Simulation summary

Crystal, Case, Theory, Remark, "log10 of the equilibrium fractional coverage by the intact molecule at 400 °C, ignoring reactions"
clean Ru(0001), "TiBr4 adsorbed on a full inhibitor layer of (dimethylamino)trimethylsilane (bound by SiMe3(NMe2) → SiC5H14N* + ½ H2; 1.9 per nm²), less one molecule per cell,, surface cell area 1.57 nm², p = 10 Pa", transition-state theory on r2SCAN+rVV10, not checked against measurements; with estimated vibrations, 0.0
amorphous HfO2 surface with 6.7 F atoms per nm², "MoO2Cl2 adsorbed on a full inhibitor layer of butanethiol (bound by BuSH + F* → C4H9S* + HF; 4.2 per nm²), surface cell area 1.19 nm², p = 10 Pa", transition-state theory on r2SCAN+rVV10, not checked against measurements; one patch of a glass that a learned potential made; the slab has a lower form; with estimated vibrations, -7.1